First-principles data

CuPtCa2 in P21/m, No. 11 by DFT (r2SCAN) => field gradient Vzz (Pt) 12.9 ×10²¹ V/m², field gradient's asymmetry (Pt) 0.30
InAuY in P63/mmc, No. 194 by DFT (r2SCAN) => field gradient Vzz (Au) -6.72 ×10²¹ V/m², field gradient's asymmetry (Au) 0.00, quadrupole coupling size (Au) 88.9 MHz, highest NQR line (Au) 44.4 MHz